Calculated properties

crystal, system, theory, remark, binding energy relative to ½ Al2Cl6 (negative = more stable than ½ Al2Cl6) [eV]
"AlCl3 adsorbed on chlorinated monoclinic HfO2(-111), with 2.3 terminal Cl and 6.9 bridging Cl per nm²", "coverage 0.76 per nm², intact", rev-vdW-DF2//r2SCAN+rVV10, not checked against measurements, -0.25